Formula & Space group & Method & Electron effective mass [m_e] & measured \\
\hline
monoclinic potassium cadmium palladium chloride KCdPdCl$_{6}$ & C2, #5 & r²SCAN+rVV10 & 17.00 & - \\
orthorhombic calcium gallium sulfide CaGa$_{2}$S$_{4}$ & Fddd, #70 & r2SCAN & 0.73 & - \\
orthorhombic scandium telluride Sc$_{2}$Te$_{3}$ & Immm, #71 & r²SCAN+rVV10 & 0.40 & - \\
KZn₂UCl₈ & R3̄ & r²SCAN+U & 2.40 & - \\
MgZrIrAl & F-43m & r2SCAN & 1.30 & - \\
Sr₂ScAlSe₅ & Cmc2₁ & r²SCAN+rVV10 & 0.63 & - \\
orthorhombic potassium europium niobium oxide K$_{2}$EuNb$_{5}$O$_{15}$ & Pbam, #55 & r2SCAN & 27.00 & - \\
tetragonal lithium gallium hydride Li$_{2}$GaH$_{5}$ & I4$_{1}$/amd, #141 & r2SCAN & 0.62 & - \\
trigonal WMo$_{3}$Se$_{4}$S$_{4}$ & P3m1, #156 & r²SCAN+rVV10 & 0.64 & - \\
orthorhombic rubidium silver niobium sulfide Rb$_{2}$AgNbS$_{4}$ & Fddd, #70 & r²SCAN+rVV10 & 3.30 & - \\
orthorhombic barium manganese scandium sulfide Ba$_{2}$MnScS$_{5}$ & Cmc2$_{1}$, #36 & r²SCAN+rVV10 & 2.80 & - \\
monoclinic barium silver plutonium oxide BaAgPuO$_{5}$ & C2/c, #15 & r2SCAN & 5.30 & - \\
rhombohedral indium gallium chromium oxide InGaCr$_{2}$O$_{6}$ & R3, #146 & r²SCAN+U & 1.80 & - \\
Rb2MgPa2Se6 & C2/m & r²SCAN+rVV10 & 7.30 & - \\
monoclinic yttrium silver molybdenum oxide YAgMo$_{2}$O$_{8}$ & C2/m, #12 & r2SCAN & 2.40 & - \\
triclinic Cu$_{4}$O(AsO$_{4}$)$_{2}$ & P$\bar{1}$, #2 & r2SCAN & 6.10 & - \\
tetragonal calcium magnesium chromium oxide CaMg$_{30}$CrO$_{32}$ & P4/mmm, #123 & r²SCAN+U & 29.00 & - \\
tetragonal FeMg$_{30}$O$_{32}$Sn & P4/mmm & r²SCAN+U & 3.10 & - \\
FrSr₂AtO₆ & R3 & r2SCAN & 0.97 & - \\
monoclinic C$_{6}$H$_{16}$Ag$_{2}$Cl$_{4}$N$_{2}$ & P2$_{1}$/c, #14 & r²SCAN+rVV10 & 0.90 & - \\
Tl2PbCu(NO2)6 & Fmmm & r2SCAN & 1.40 & - \\
Li4V5O10 & P1 & r²SCAN+U & 13.00 & - \\
triclinic RbAg$_{2}$TeCl$_{8}$ & P$\bar{1}$, #2 & r²SCAN+rVV10 & 3.60 & - \\
orthorhombic rubidium indium tin chloride RbIn$_{2}$Sn$_{2}$Cl$_{7}$ & Imm2, #44 & r²SCAN+rVV10 & 1.70 & - \\
orthorhombic InAsSe & Pnma, #62 & r²SCAN+rVV10 & 0.21 & - \\
triclinic NaBiGe$_{2}$Cl$_{8}$ & P$\bar{1}$, #2 & r²SCAN+rVV10 & 1.10 & - \\
cubic mercury tantalum oxide Hg$_{2}$Ta$_{2}$O$_{7}$ & Fd$\bar{3}$m, #227 & r2SCAN & 0.26 & - \\
orthorhombic barium strontium tungsten nitride Ba$_{2}$SrWN$_{4}$ & Pmn2$_{1}$, #31 & r2SCAN & 1.10 & - \\
triclinic rubidium copper cobalt oxide Rb$_{4}$CuCo$_{2}$O$_{7}$ & P$\bar{1}$, #2 & r²SCAN+U & 39.00 & - \\
rutile TiO2 & P42/mnm & r2SCAN & 1.00 & TiO2 (anatase, I41/amd): electron mass = 1 m_e (single crystal) \\
Rb₂TbYS₄ & P2/m & r²SCAN+rVV10 & 0.56 & - \\
cobalt blue (CoAl$_{2}$O$_{4}$) & - & r²SCAN+U & 4.50 & - \\